Simulation summary

When As2SO2 in No. 5 (+3% biaxial strain in the (001) plane) is calculated with HSE12, the calculated energy band gap is 3.93 eV.